With PET-OMat-S (machine-learned potential), we obtain for In7NAs6 [R3m] a heat of formation of -0.10 eV atom⁻¹.
Calculations on intermetallic Sc4Pd4SnPb [P4/mbm, #127] with DFT-PBEsol yield a heat of formation of -0.85 eV atom⁻¹.